When TlPF4 (C2, monoclinic) is calculated with r²SCAN (remark: without LO-TO splitting), the highest zone-center phonon is 770 cm-1. When SrOF (C2/m, monoclinic) is calculated with SevenNet-0 (machine-learned potential) (remark: without LO-TO splitting), the highest zone-center phonon is 810 cm-1. We ran r²SCAN on CaMnF6 (R-3, rhombohedral) (uniaxially strained by -4.5% along [0001]) (remark: without LO-TO splitting) and found that its highest zone-center phonon is 637 cm-1. When WFe3Si2 (P4/mmm, tetragonal) (uniaxially strained by +0.75% along [100]) is calculated with HSE (remark: without LO-TO splitting), the highest zone-center phonon is 475 cm-1. When CuAlSn (F-43m, cubic) is calculated with HSE (remark: without LO-TO splitting), the highest zone-center phonon is 200 cm-1. When Hf2Pt2Se7Te (P3m1) (at 4 GPa) is calculated with rVV10 (remark: without LO-TO splitting), the highest zone-center phonon is 219 cm-1. We ran EAM (force field) on Co7Ag (Fm-3m) (on the lattice of Co7Cu) (remark: without LO-TO splitting) and found that its highest zone-center phonon is 350 cm-1. We ran MACE-MPA-0 (machine-learned potential) on V5Pd (Cmmm, orthorhombic) (at the lattice parameters of Nb5Pd) (remark: without LO-TO splitting) and found that its highest zone-center phonon is 155 cm-1. We ran GGA-PBEsol on ZrTi2Ru3 (P4/mmm) (remark: without LO-TO splitting) and found that its highest zone-center phonon is 345 cm-1. When PtAgCu2 (P2/m, monoclinic) is calculated with PET-OMat-S (machine-learned potential) (remark: without LO-TO splitting), the highest zone-center phonon is 228 cm-1. We ran r²SCAN on RbK2LaBr6 (R3) (+1% biaxial strain in the (0001) plane) (remark: without LO-TO splitting) and found that its highest zone-center phonon is 157 cm-1. When Zr4Fe2Pt2Bi3Sb (C2, monoclinic) is calculated with GGA-PBEsol (remark: without LO-TO splitting), the highest zone-center phonon is 245 cm-1.